one excess H2O in molecular or dissociated (2 OH) form in a-InGaZnO (In/Ga/Zn = 1/3/6), at a site beside a void where it rests at charge 0 as two hydroxyls, with O bonded to Zn at 1.96 Å, Zn at 2.01 Å, Zn at 2.08 Å, and O bonded to Zn at 1.96 Å, Zn at 1.97 Å, Fermi level at the conduction band minimum, against water vapour by HSE06 (relaxed in HSE06) (remark: a learned potential made the glass; not checked against measurements, and a related check on crystals missed; without dispersion; one site in one model) -> formation energy in charge state 0 -1.25 eV
SiH bound to the silicon-terminated (10-11) face of hexagonal-phase MoSi2 by r2SCAN+rVV10//rev-vdW-DF2 (remark: the same calculation in rev-vdW-DF2 missed its lab check) -> formation energy w.r.t. SiH4(g) + H2(g) -0.91 eV
RhO(cod) adsorbed on Rh(111), cod: 1,5-cyclooctadiene by optB88-vdW//rev-vdW-DF2 (remark: the same calculation in rev-vdW-DF2 missed its lab check) -> formation energy taking Rh(s), CH4(g), H2O(g) and H2(g) as the reference states 6.90 eV
oxygen interstitial in melt-quenched amorphous InGaZnO4 (270 K/ps), at a site where it rests at charge 0 as a peroxide ion, with O bonded to In at 2.16 Å, In at 2.19 Å, Zn at 2.37 Å, and O bonded to Zn at 1.96 Å, Zn at 2.06 Å, Fermi level at the conduction band minimum, against ½O2 by DFT-HSE06 (remark: a learned potential made the glass; not checked against measurements, and a related check on crystals missed; one site in one model) -> formation energy in charge state 0 0.74 eV, formation energy in charge state -2 -1.04 eV
substitutional N on the O site in amorphous In-Ga-O (In:Ga = 1:1), O site originally coordinated by three Ga (1.89, 1.92, 2.20 Å) and one In (2.16 Å), E_F at the CBM, relative to ½N2 and ½O2 by DD-PBE0 (remark: a learned potential made the glass; not checked against measurements, and a related check on crystals missed; one site in one model) -> formation energy in charge state -1 3.49 eV
F_i in a-In-Ga-Zn-O (In:Ga:Zn = 3:1:2), fluoride site at q = -1, F–In bond lengths 2.07 and 2.11 Å, Fermi level at the CBM, referenced to ½F2 by DFT-r2SCAN (remark: a learned potential made the glass; not checked against measurements; one site in one model) -> formation energy in charge state -1 -3.19 eV
PO/RhAl(110) with mixed Al/Rh termination by RPBE//rev-vdW-DF2 (remark: the same calculation in rev-vdW-DF2 missed its lab check) -> ΔE_f (vs. H2O(g), PH3(g), H2(g)) -0.75 eV
interstitial H near the interface of monoclinic ZrO2(001) on amorphous SiO2, 0.9 Å into the amorphous SiO2 from interface 1, bonded to 1 O at charge +1, bonded to 1 Si at charge -1, Fermi level at the VBM of monoclinic ZrO2, against H2 molecules by DFT-r2SCAN (remark: one site in one model; includes a wider rearrangement of the stack; not checked against measurements) -> defect formation energy in charge state -1 3.84 eV
oxygen vacancy in amorphous indium–gallium oxide (In:Ga atomic ratio 3:1), site average, E_F at the conduction-band edge, referenced to ½O2 by HSE06 (relaxed in HSE06) (remark: a learned potential made the glass; not checked against measurements; some of its traps are shallow in r2SCAN, and may ionise in a larger cell) -> formation energy in charge state 0 3.50 eV
adsorbed CH3O on the Al-terminated γ-TiAl(110) surface by optB88-vdW//rev-vdW-DF2 (remark: the same calculation in rev-vdW-DF2 missed its lab check) -> ΔE_f (vs. CH4(g), H2O(g), H2(g)) -0.35 eV
F_i in a-In-Ga-Zn-O (In:Ga:Zn = 1:1:2), site where it relaxes to a fluoride ion in the -1 charge state, d(F–Zn) = 2.10 Å, d(F–In) = 2.20, 2.44 Å, E_F = E_C, μ_F = ½E(F2) by HSE06 (relaxed in HSE06) (remark: a learned potential made the glass; not checked against measurements; one site in one model) -> formation energy in charge state -1 -3.40 eV
CH2CN adsorbed on Ni/Si-terminated NiSi(111) precovered with 13.0 Si per nm², 1.16 nm² cell by r2SCAN+rVV10//rev-vdW-DF2 (remark: the same calculation in rev-vdW-DF2 missed its lab check on clean surfaces) -> ΔE_f (vs. CH4(g), NH3(g), H2(g)) 2.56 eV, shift in adsorption energy vs. the clean surface (positive if weaker) 0.37 eV
cyclo[CCCH(O)CHCH] adsorbed on Ru(10-15) by RPBE//rev-vdW-DF2 (remark: the same calculation in rev-vdW-DF2 missed its lab check) -> ΔE_f (vs. H2O(g), CH4(g), H2(g)) 7.34 eV
BCl2 on Co(0001) by rev-vdW-DF2 (remark: this method missed its lab check) -> ΔE_f (vs. HCl(g), BH3(g), H2(g)) -2.75 eV
N(CH3)2/θ-CuAl2(001) (Al-terminated) by RPBE//rev-vdW-DF2 (remark: the same calculation in rev-vdW-DF2 missed its lab check) -> ΔE_f (vs. CH4(g), NH3(g), H2(g)) 1.88 eV
interstitial F in amorphous In-Ga-Zn oxide (In:Ga:Zn = 1:2:1), at a site where it rests at charge -1 as a fluoride ion, with F bonded to Ga at 2.11 Å, Zn at 2.12 Å, Ga at 2.34 Å, In at 2.49 Å, Fermi level at the conduction band minimum, against ½F2 by HISS (remark: a learned potential made the glass; not checked against measurements; one site in one model) -> formation energy in charge state -1 -3.59 eV